Computed values

Crystal & Space group & Case & Functional & Remark & Electron affinity [eV] & observed \\
\hline
rutile SnO2(1 0 1) slab & #136 & 8.0 Å film & TASK & - & 5.39 & SnO2 (P42/mnm): electron affinity = 4.8 eV \\
WMoS3Se & - & neutral V_Se defect in a sheet, 36-atom cell & optB86b-vdW & doubtful & 4.83 & - \\
Ba2AuN(11-20) slab & #160 & 7.9 Å film & DFT-HSE06 & - & 1.60 & - \\
geikielite (MgTiO3) & - & (10-11) surface plane, 16.7 Å film & HISS & - & 1.99 & - \\
BaLa2SnO6(0 0 1) slab & #14 & 17.4 Å film & HISS & - & 0.77 & - \\
MoInO4(0 0 1) slab & #14 & 7.3 Å film & DFT (LDA) & - & 5.01 & - \\
K2CuCoH6 & - & (11-20) film, about 11 Å thick (on the ordered crystal's own axes) & DFT-HSE06 & - & 1.51 & - \\
MgPb2S3 & P-3m1 & (11-20) surface, 12.0 Å film & MS1 & doubtful: the cells may differ in a second way, such as a distortion that only some of them made, so their differences needn't come from the stated change & 3.18 & - \\